First-principles data

Ca2 In1 La1 N1 [P4/mmm] | DFT (PBEsol) | cell volume per atom: 24.2 Å³ per atom
tau-MnAl [P4/mmm] | r2SCAN meta-GGA | cell volume per atom: 13.4 Å³ per atom